DFT results

delta-titanium hydride(110) in Fm-3m, film 6.2 angstroms in thickness
functional: BLYP
remark: doubtful: it includes the strain energy of another functional's geometry
surface energy σ: 1.27 J/m^2

SiGeCO6 in P2
functional: GGA-PBEsol
average distance between Si and its 4 nearest neighbours: 1.611 Å
average distance between C and its 4 nearest neighbours: 1.380 Å